Compound  Space group  Case  Functional  Remark  Result
amorphous In-Ga oxide (In:Ga = 3:1)  -  O atom (neighbours In at 2.10 Å (which has 5 O), In at 2.18 Å (5 O), In at 2.35 Å (5 O), In at 2.38 Å (5 O); 2.6 Å from the defect) at an O vacancy holding two H (charge 0; as two H on metals; the missing O was bonded to 4 In; nearest metals In at 2.2 Å, In at 2.2 Å, In at 2.2 Å, In at 2.4 Å and In at 3.7 Å)  r²SCAN  such values missed their lab check; a learned potential made the glass  C_Q(¹⁷O) -1.76 MHz; electric-field-gradient (EFG) asymmetry η 0.35
reaction of gaseous SiH(N(CH3)2)3 with GeH4 to give SiH2(N(CH3)2)2 and GeH3N(CH3)2  -  -  transition-state theory with Eckart tunneling on PBE0-D3(BJ)//ωB97X-D3(BJ)  not checked against measurements  log10 of the high-pressure-limit rate constant (cm³ molecule⁻¹ s⁻¹) at 100 °C -32.4; log10 of the high-pressure-limit rate constant (cm³ molecule⁻¹ s⁻¹) at 200 °C -28.6; log10 of the high-pressure-limit rate constant (cm³ molecule⁻¹ s⁻¹) at 300 °C -26.1; log10 of the high-pressure-limit rate constant (cm³ molecule⁻¹ s⁻¹) at 400 °C -24.3
the reaction cyclo[CH(SiCl2)CHCHCHCH]* → (Cp)* + SiCl2* on Si-terminated HfSi(210) (axes b < c < a)  -  -  harmonic transition-state theory on optB88-vdW//rev-vdW-DF2  the same calculation in rev-vdW-DF2 missed its lab check on barriers  log10 of the forward rate coefficient in s⁻¹ at 200 °C 8.3; log10 of the forward rate coefficient in s⁻¹ at 300 °C 9.2; log10 of the forward rate coefficient in s⁻¹ at 400 °C 9.8; log10(k_rev/s⁻¹) at 300 °C, per site at unit coverages 6.3
amorphous InGaZnO4 of low density (4.75 g/cm³)  -  Ga atom (bonded to 4 O; 3.39 Å from the defect) at an O vacancy holding two H (charge 0; as two H on metals; the missing O was bonded to 1 In and 3 Zn; nearest metals Zn at 1.8 Å, In at 1.9 Å, Zn at 2.0 Å, Zn at 3.2 Å and Zn at 3.2 Å)  HSE06 on r2SCAN geometries  such values missed their lab check; a learned potential made the glass; includes a lasting rearrangement of the glass  C_Q (e²qQ/h) of ⁷¹Ga 15.5 MHz
h-BN  -  point defect B_N, spin magnetic moments of 1 and 0 μB in charge states -1 and -2, respectively  DD-r2SCAN  one vibration describes it poorly; such values missed their lab check  Huang–Rhys factor in charge state -1, starting from the geometry of charge state -2 31; effective phonon energy ħΩ in charge state -1, along the -1/-2 configuration coordinate 39 meV; Huang–Rhys factor in charge state -2, starting from the geometry of charge state -1 13; effective phonon energy ħΩ in charge state -2, along the -1/-2 configuration coordinate 62 meV; PL band width W(0 K) for hole capture by the -2 state 0.57 eV
gas-phase ion-pair formation e⁻ + BH(NMe2) → BH⁻ + NMe2⁺ (rearranged) + e⁻  -  -  r2SCAN-D4//ωB97X-D3(BJ)  not checked against measurements  thermochemical onset at 0 K 10.42 eV
inward diffusion of N at the Si-terminated MnP-type RhSi(011) surface  -  axes b < a < c, the most weakly bound atom of an adsorbed layer of 5.1 N atoms/nm² (4 per cell), with the others left on the surface, from its most stable site on the surface to that up to 2.15 Å deep  RPBE + harmonic transition-state theory on rescaled rev-vdW-DF2 geometries and vibrations  not checked against measurements; metastable, as a structure with another adatom moved lies lower; the saddle leads to a state with another adatom moved  log10 k (k in s⁻¹) at 200 °C -4.6; log10 k (k in s⁻¹) at 300 °C -1.5; log10 k (k in s⁻¹) at 400 °C 0.6
Bi_6/TiO2(110) (rutile, clean surface)  -  lowest-energy flat-lying configuration  r2SCAN+rVV10  depends on the slab's thickness; the flat form isn't level  minimum Bi-Bi interatomic distance in the cluster 2.93 Å; nearest-neighbor distance to a surface O atom 2.16 Å; net Bader charge of the cluster 1.25 e; net spin magnetization of the cluster by Hirshfeld partitioning 0.9 μ_B; cluster–substrate binding energy excluding the relaxation of the detached cluster (positive = bound) 2.83 eV
H2O2 on aminated m-HfO2(001) (3.8 bridging NH2 and 3.8 bridging OH per nm²)  -  undissociated, 0.95 molecules/nm²  r2SCAN+rVV10  the surface is metastable, as it has a lower form  Q_Bader(adsorbate), net -0.05 e; vacuum level shift ΔE_vac due to adsorption 0.11 eV
alpha-Al2O3  R-3c  Ca on Al's site next to a vacancy of O, charge -1, atom: Al with 5 O at 1.85 to 2.02 Å, 1.8 Å from the defect  PBEsol ΔSCF on r2SCAN geometries  such values missed their lab check, which had only other elements  ΔBE(Al 2p) vs. defect-free bulk -1.18 eV
amorphous SiO2 with 4.1 OH/nm²  -  band of the bend of CH bonded to two C and Ru (mixed with the C-C stretch of CH bonded to two C and Ru; the highest in wavenumber of 4 such; 2 modes per cell) at the reacting site before the step O-H* + O-Ru(C5H5)* → (O)2Ru* + CpH (earlier: RuCp2 binds at O-H and loses Cp as CpH), in-plane cell area of 1.5 nm²  PBEsol  not checked against measurements; one small patch, and a learned potential made the glass  absolute IR intensity A per cell (E-field perpendicular to the surface) 1.0 km/mol
reaction of Ni(dmap)2 with CH3 in the gas phase to form Ni(CH3N(CH2)CH2CH(CH3)O)(dmap) + CH4  -  dmap: 1-dimethylamino-2-propoxide  transition-state theory with Eckart tunneling on PBE0-D3(BJ)//ωB97X-D3(BJ)  not checked against measurements; spin-contaminated  log10 of the high-pressure-limit rate constant (cm³ molecule⁻¹ s⁻¹) at 100 °C -16.8; log10 of the high-pressure-limit rate constant (cm³ molecule⁻¹ s⁻¹) at 200 °C -16.1; log10 of the high-pressure-limit rate constant (cm³ molecule⁻¹ s⁻¹) at 300 °C -15.6; log10 of the high-pressure-limit rate constant (cm³ molecule⁻¹ s⁻¹) at 400 °C -15.2